Crystal & Symmetry & System & Method & DOS near E$_F$ (about ±0.4 eV) [states/eV per atom] \\
\hline
ScPt$_2$Si$_2$ & P4/nmm & - & HSE06 & 0.340 \\
TaSiC$_2$ & Cm & Ge$_{\mathrm{C}}$ (site 5 of 8), 1-in-24 replacement & HSE06 & 0.275 \\
Hf$_4$PtSe$_6$Te$_4$ & P3m1 & P$_{\mathrm{Te}}$ (site 4 of 4), 25% P doping & rVV10 & 0.312 \\
Ra2ScPtO6 & Fm-3m & - & optB86b-vdW & 0.553 \\